Simulation summary

| formula | symmetry | case | theory | remark | vacuum work function [eV] |
|---|---|---|---|---|---|
| CaRuCuSi2 | I-4m2 | (100) surface, 6.0 Å film | DFT-PBEsol | - | 4.03 |
| PtGeSb | P21/c | (001) surface, 11.7 Å film | DFT (LDA) | - | 4.75 |
| MnFe4 | R-3m | (0001) surface, 4.0 Å film | DFT (r2SCAN) | - | 3.71 |
| In₄ZnCa | - | film with its surfaces parallel to the (110) planes, approximately 13 Å thick, indexed in the ordered unit cell, with Mg on the outermost Ca sites | DFT (LDA) | - | 3.97 |
| (010)-oriented Ni₅Fe surface | No. 65 | 5.2 Å thin film | DFT (r2SCAN) | - | 4.68 |
| Ti₅O₂ | - | film with its surfaces parallel to the (001) planes, approximately 8 Å thick, with Hf on the outermost Ti sites | BEEF-vdW | - | 3.25 |
| (100)-oriented Bi₂RhY surface | No. 129 | 9.0 Å thin film | DFT-PBEsol | - | 3.81 |
| NbTaSi | - | film with its surfaces parallel to the (110) planes, ~9 Å slab cut parallel to {112} of the tetragonal parent structure, with W occupying the outermost Ta sites | DFT-PBEsol | - | 4.16 |
| (110)-oriented Zn₃YCa₂ surface | No. 123 | 5.0 Å thin film | DFT (LDA) | - | 3.13 |
| (110)-oriented Zn₄Cu₅Ag surface | No. 123 | 6.2 Å thin film | hybrid DFT (HSE06) | doubtful: the cells may differ in a second way, such as a distortion that only some of them made, so their differences needn't come from the stated change | 4.53 |
| SnNiPd | - | film with its surfaces parallel to the (010) planes, approximately 9 Å thick, indexed in the ordered unit cell, with Au on the outermost Pd sites | DFT-PBEsol | - | 4.67 |
| Ti3VC2N2 | C2/m | (010) surface, 6.0 Å film | DFT-PBEsol | - | 3.86 |